DFT results

Zr3O3N2 (space group #8), 600 K by r²SCAN → grain-interior phonon thermal conductivity parallel to a at 100 nm grain size 3.2 W/(m K), single-grain lattice thermal conductivity κl (b axis, 100 nm grain) 4.4 W/(m K), c-axis κph within one 100 nm crystallite 4.0 W/(m K)
magnesium indium gallium selenide (MgInGaSe4) (space group #82), 600 K by r2SCAN+rVV10 → grain-interior phonon thermal conductivity parallel to a at 100 nm grain size 1.6 W/(m K), single-grain lattice thermal conductivity κl (b axis, 100 nm grain) 1.6 W/(m K), c-axis κph within one 100 nm crystallite 1.8 W/(m K)